Simulation summary

formula & case & functional & remark & initial-state contribution to the O 1s binding energy shift from the average over O atoms in the defect-free film [eV] & ΔE$_B$(O 1s, initial state) with respect to the same site in the defect-free cell [eV] \\
\hline
amorphous In-Ga mixed oxide with a molar In-to-Ga ratio of 1:5 & O atom (bonded to 3 Ga; 2.73 Å from the defect) at an O vacancy holding one H (charge -1; as H on metal; the missing O was bonded to 3 Ga; nearest metals Ga at 1.4 Å, Ga at 1.9 Å, Ga at 2.0 Å, Ga at 3.2 Å and Ga at 3.5 Å) & DFT-r2SCAN & not checked against measurements; a learned potential made the glass; metals trap two of the electrons, and in HSE06 such forms are almost never as stable as charge +1; without the cell's charged background, about 0.2 eV higher per unit of positive charge; with the core hole its sign may differ & -0.38 & 0.17 \\
amorphous multicomponent oxide with In, Ga and Zn cations in a mole ratio of 3:1:1 & O atom (bonded to 4 In; 3.32 Å from the defect) at an O vacancy with one H 4.0 Å away (charge -1; as H on metal; the missing O was bonded to 2 In and 2 Zn; the metals nearest to the vacant site are Ga at 1.6 Å, In at 1.6 Å, Zn at 2.1 Å, Ga at 3.2 Å and Zn at 3.4 Å) & DFT-r2SCAN & not checked against measurements; a learned potential made the glass; it may ionize in a larger cell; metals trap two of the electrons, and in HSE06 such forms are almost never as stable as charge +1; without the cell's charged background, about 0.2 eV higher per unit of positive charge; with the core hole its sign may differ & -0.02 & -0.28 \\
amorphous phase of InGaZnO$_4$ (3 K/ps quench) & O atom (bonded to 3 In; 2.22 Å from the defect) at interstitial H (charge -1; as a hydroxyl; nearest metals Zn at 2.5 Å, In at 2.6 Å, In at 2.7 Å, In at 2.7 Å and In at 2.7 Å) & DFT-r2SCAN & not checked against measurements; a learned potential made the glass; metals trap two of the electrons, and in HSE06 such forms are almost never as stable as charge +1; includes a lasting rearrangement of the glass; without the cell's charged background, about 0.2 eV higher per unit of positive charge; with the core hole its sign may differ & -0.53 & -0.02 \\
amorphous Ga-Zn oxide (Ga:Zn = 1:1) & O atom (bonded to 3 Ga; 3.37 Å from the defect) at interstitial H (charge +1; as a hydroxyl; nearest metals Zn at 2.5 Å, Ga at 2.5 Å, Ga at 2.5 Å, Ga at 2.6 Å and Zn at 2.8 Å) & DFT-r2SCAN & not checked against measurements; a learned potential made the glass; includes a lasting rearrangement of the glass; without the cell's charged background, about 0.2 eV higher per unit of positive charge; with the core hole its sign may differ & 0.24 & -0.24 \\
amorphous multicomponent oxide with In, Ga and Zn cations in a mole ratio of 3:2:1 & O atom (bonded to 2 Ga and 1 Zn; 3.62 Å from the defect) at an O vacancy (charge +2; the missing O was bonded to 2 In, 1 Ga and 1 Zn; nearest metals In at 2.3 Å, In at 2.3 Å, Ga at 2.3 Å, Zn at 2.4 Å and Ga at 3.6 Å) & DFT-r2SCAN & not checked against measurements; a learned potential made the glass; includes a lasting rearrangement of the glass; without the cell's charged background, about 0.2 eV higher per unit of positive charge; with the core hole its sign may differ & 0.36 & 0.05 \\
amorphous Ga-Zn mixed oxide with a molar Ga-to-Zn ratio of 2:1 & O atom (bonded to 1 Ga and 2 Zn; 2.76 Å from the defect) at an O vacancy holding two H (charge +2; as one H on metal and a hydroxyl; the missing O was bonded to 2 Ga and 2 Zn; nearest metals Ga at 1.7 Å, Ga at 2.3 Å, Zn at 2.4 Å, Zn at 2.5 Å and Ga at 3.5 Å) & DFT-r2SCAN & not checked against measurements; a learned potential made the glass; without the cell's charged background, about 0.2 eV higher per unit of positive charge; with the core hole its sign may differ & -0.28 & 0.03 \\
amorphous Ga-Zn mixed oxide with a molar Ga-to-Zn ratio of 1:5 & O atom (bonded to 4 Zn; 3.49 Å from the defect) at an O vacancy (charge +2; the missing O was bonded to 4 Zn; nearest metals Zn at 2.1 Å, Zn at 2.6 Å, Zn at 2.7 Å, Zn at 2.8 Å and Zn at 3.4 Å) & DFT-r2SCAN & not checked against measurements; a learned potential made the glass; without the cell's charged background, about 0.2 eV higher per unit of positive charge; with the core hole its sign may differ & 0.42 & 0.47 \\
amorphous In-Ga mixed oxide with a molar In-to-Ga ratio of 2:1 & O atom (bonded to 3 In and 1 Ga; 3.01 Å from the defect) at two interstitial H from a split H2 (charge 0; as one H on metal and a hydroxyl; the metals nearest to either H are In at 1.7 Å, Ga at 2.5 Å, In at 2.7 Å, In at 2.8 Å and In at 3.0 Å) & DFT-r2SCAN & not checked against measurements; a learned potential made the glass; with the core hole its sign may differ & 0.36 & -0.21 \\